DFT results

Calculations on RbThTe2Cl (P21/m, monoclinic) with r2SCAN+rVV10 yield a magnitude of CQ(Th) of 634 MHz, a Th NQR frequency ν_NQR (highest line) of 168 MHz, an electric field gradient Vzz at Cl of 3.09 ×10²¹ V/m², an electric field gradient asymmetry η at the chlorine nucleus of 0.14, a magnitude of CQ(Cl) of 6.10 MHz and a Cl NQR frequency ν_NQR (highest line) of 3.06 MHz.

With r2SCAN+rVV10, we obtain for La4GaBiO (Cmcm, orthorhombic) a magnitude of CQ(Bi) of 133 MHz, a Bi NQR frequency ν_NQR (highest line) of 21.9 MHz, an electric field gradient Vzz at O of 0.09 ×10²¹ V/m², an electric field gradient asymmetry η at the oxygen nucleus of 0.29, a magnitude of CQ(O) of 0.053 MHz and an O NQR frequency ν_NQR (highest line) of 0.016 MHz.